First-principles data

r²SCAN molecular dynamics run on α-quartz SiO2(0001) with 9.7 geminal silanols per nm², then modified (OH replaced by F: 6.3 per nm²), recoil ejection of SiF2 from the surface, T = 0 K, supercell area 1.44 nm², one trajectory following a 17.77 eV outward normal recoil of the whole SiF2 species, with its Si atom 1.28 Å deeper than the topmost atom and 2 Si–O bonds to the surface (remark: may be off, as the trajectory didn't conserve energy well) finished: force pulling the SiF2 back (at 7.51 fs) = 8.29 eV/Å, force pulling the SiF2 back (at 16.49 fs) = 9.39 eV/Å, force pulling the SiF2 back (at 26.23 fs) = 9.33 eV/Å, force pulling the SiF2 back (at 42.73 fs) = 6.44 eV/Å, force pulling the SiF2 back (at 84.73 fs) = 0.15 eV/Å, force pulling the SiF2 back (at 200.23 fs) = 0.43 eV/Å